First-principles data

crystal, case, functional, quadrupole coupling eQVzz/h of ⁶⁹Ga [MHz], net spin on the atom (in its Voronoi cell) [electrons]
alpha-gallium nitride, "pair made of substitutional Mn on the Ga site and a N vacancy, charge +1, spin 2, about Cs symmetry, nucleus: Ga with 4 N at 1.94 to 1.98 Å, 3.19 Å from the atom with the most spin, mean of 2 alike", PBEsol on HSE06 geometries, 9.28, 0.012